Calculated properties

Calculations on the reaction N2* → 2 N* on Mo(110) precovered with 10.7 O per nm² (1.12 nm² cell) with harmonic transition-state theory on RPBE//rev-vdW-DF2 (remark: the layer has a lower arrangement that the search missed; the barrier may be far too high, as the path may not begin at the reactant's lowest pose; the layer rearranges into a higher form than its reference, and a lower one may exist) yield a log10 of the forward rate constant in s⁻¹ (200 °C) of -7.5, a log10 of the forward rate constant in s⁻¹ (300 °C) of -4.2, a log10 of the forward rate constant in s⁻¹ (400 °C) of -1.9 and a log10 of the reaction probability per collision from the gas (300 °C, if the layer doesn't block it) of -17.5.
With r2SCAN on r2SCAN+rVV10 geometries, we obtain for a surface O atom (bonded to H and Si, and to Mo of the adsorbate; donating an H bond to O; level with the adsorbate-free surface's top heavy atom) beside intact adsorbed MoOCl4 on OH-terminated amorphous SiO2 (4.1 OH nm⁻²) (surface concentration Γ = 0.69 nm⁻²) (remark: one small patch, and a learned potential made the glass; the surface is metastable, as it has a lower form) a Bader charge of O (ground state) of -1.51 e and a Bader charge of O (with the core hole, counting its charge) of -0.90 e.
Calculations on an O atom (neighbours Ga at 1.83 Å (which has 4 O), Ga at 1.84 Å (4 O), Zn at 1.99 Å (4 O)) in a-InGaZnO4 at a low density of 4.75 g/cm³ (defect-free quenched configuration #1, spectral broadening 1 eV, measured ZnO peak used as the energy calibration standard) with r2SCAN with half a core hole (remark: not checked against measurements; a learned potential made the glass) yield a peak cross-section of the O K-edge absorption (the only peak) of 1.18 Mb.
Calculations on the F_O defect in a-Ga-Zn-O (Ga/Zn = 1/1) (threefold O site in the pristine host with Ga at 1.79 Å and Zn at 1.90 and 1.95 Å, E_F = E_C, ½F2 and ½O2 as references) with DD-PBE0 (remark: a learned potential made the glass; not checked against measurements; one site in one model) yield a formation energy (charge +1) of 0.23 eV.
With r2SCAN on r2SCAN+rVV10 geometries, we obtain for a C atom (in C5H13O2Si; bonded to 3 H and O; one of 2 alike) of the adsorbed product of the step Si-H* + Si(nPr)(OMe)3 → Si-Si(nPr)(OMe)2* + MeOH on Si(100)-(2×1), with one H on each dimer atom (coverage 0.85 per nm²) (remark: the product may have lower forms) a Bader charge of C (ground state) of 0.48 e, a Bader charge of C (with the core hole, counting its charge) of -0.58 e, an adsorbate's gain of Bader electrons with the core hole (which overstates the charge transfer) of 0.34 and a range of the initial-state C 1s shifts over the like atoms (highest less lowest) of 0.05 eV.
Calculations on a regular Zn-O bond near the interface of amorphous Al2O3 on amorphous InGaZn4O7 (0.1 Å into the amorphous InGaZn4O7 from interface 2, total charge 0, reaction: Zn-O + H2 → Zn-H + H-O) with r2SCAN (remark: one path at one site in one model; not checked against measurements) yield an energy of the initial state relative to the neutral site alone and H2 in the gas of 0.62 eV, an energy of the transition state relative to the neutral site alone and H2 in the gas of 1.52 eV and an energy of the final state relative to the neutral site alone and H2 in the gas of 0.56 eV.
Calculations on the reaction Hf-O + HBr → Hf-Br + H-O of one molecule with one Hf-O bond in amorphous HfO2 (at one 2.21 Å bond picked for a low transition state, with the attacked Hf bonded to 7 O, and the leaving O to 3 Hf at angles of 93° and 122° to the bond) with r2SCAN+rVV10 (remark: a learned potential made the glass; other bonds change too; the molecule splits at another bond first; the attacked bond doesn't fully break) yield a zero-point correction to the reaction energy (from the free gas and the empty glass) of 0.16 eV.
With r2SCAN ΔSCF on r2SCAN+rVV10 geometries, we obtain for a C atom (bonded to 2 H and C, and to 2 Ru of the surface; one of 2 alike) of intact adsorbed C2H4 on pristine Ru(0001) (surface concentration Γ = 0.99 nm⁻²) (remark: not checked against measurements) a core-level C 1s binding-energy shift (relative to C bonded to 2 H and C in gaseous C2H4, after adding the adsorbate-free surface's work function) of -1.49 eV, an initial-state part of the C 1s shift (relative to C bonded to 2 H and C in gaseous C2H4, after adding the adsorbate-free surface's work function) of 2.19 eV and a final-state (screening) part of the C 1s shift (relative to C bonded to 2 H and C in gaseous C2H4, after adding the adsorbate-free surface's work function) of -3.68 eV.
Calculations on the full screw dislocation in carbon [Fd-3m, #227] (b = 1/2⟨110⟩, ξ ∥ ⟨110⟩, most favourable core geometry identified, periodic array of dipoles with cores spaced 10 Å) with dielectric-dependent r2SCAN hybrid on r2SCAN geometries (remark: not checked against measurements; a split core, whose energy depends on the cell; the lowest structure's cores lie off even spacing, which raises its energy a little) yield a line energy (core and elastic parts) of 3.227 eV/Å.
With r2SCAN+rVV10, we obtain for wurtzite-structure ZnO (biaxially strained (-2%) (0001) film, coherent polarization reversal through the layered hexagonal phase) (remark: not checked against measurements) a switching barrier of 385.1 meV per formula unit.